NbWCN [P3m1], (11-20) facet, film 5.8 angstroms in thickness by DFT-LDA (remark: doubtful: it includes the strain energy of another functional's geometry) -> surface energy 3.81 J m-2
SnGe6Pb [P3m1], Ge-site In (site 4 of 6), 1/24 substitution by DFT-LDA -> substitutional energy 0.04 eV
Mg2SnS3 [Immm], (010) surface, 11.0 Å film by DFT (PBEsol) -> average nearest-neighbor distance ⟨dNN⟩ 2.577 angstrom, film thickness (nucleus to nucleus) 8.640 angstrom, separation of the closest pair of atoms 2.531 angstrom
Hf2Sn3S7Se3 [P3m1], S-site P (site 3 of 7), with 14.3% phosphorus by DFT (PBE) -> calculated energy gap between occupied and unoccupied states 0.000 eV
Pb3SnO4 [Pmm2], isolated sheet, layer count 2 by DFT-LDA (remark: doubtful) -> electron affinity (EA) 3.64 eV
ordered AlP0.75As0.25 [Cm] by DFT (PBE) -> calculated min. direct gap 1.722 eV
ordered Ga0.5Al0.5N [P4/mmm], (110) facet, film 12.4 angstroms in thickness by r²SCAN+SOC -> electron affinity (EA) 2.99 eV
ilmenite-type sodium niobium oxide, (10-11) facet, film 13.4 angstroms in thickness by DFT (PBE) -> surface energy 0.57 J m-2
B3N2P [Cm], (010) facet, film 5.3 angstroms in thickness by PBE+D3(BJ) -> E_vac − E_VBM 5.35 eV
NiZn, (110) thin film, approx. thickness 8 Å, Fe instead of the outermost Zn by DFT (PBE) -> total magnetic moment per atom 0.97 Bohr magnetons per atom
Ta2V [Fmmm], (001) facet, film 19.9 angstroms in thickness by DFT (PBE) -> electron work function 4.78 eV
CaMgSe2 [P4/mmm] by DFT-LDA -> ΘD (elastic) 363.6 K, alloy formation enthalpy from the Fm-3m parent compounds MgSe and CaSe 49.19 meV atom⁻¹
ordered Sn0.5Ge0.5Sb2Te4 [C2/m] by HSE06@PBE (remark: doubtful: the step to a band edge, which was taken from another method's bands, may not hold here) -> calculated band gap Eg 0.28 eV
VFe2Al [Fm-3m], (110) facet, film 8.0 angstroms in thickness by DFT (PBEsol) (remark: doubtful) -> DOS near EF (about ±0.2 eV) 0.979 states/eV per atom
hcp scandium [P63/mmc], (0001) facet, film 7.6 angstroms in thickness by DFT (PBE) (remark: doubtful: it includes the strain energy of another functional's geometry) -> surface energy 1.27 J m-2
TaMoCN [P3m1], (11-20) surface, 7.3 Å film by DFT (PBE) -> average nearest-neighbor distance ⟨dNN⟩ 2.092 angstrom, film thickness (nucleus to nucleus) 5.759 angstrom, separation of the closest pair of atoms 2.030 angstrom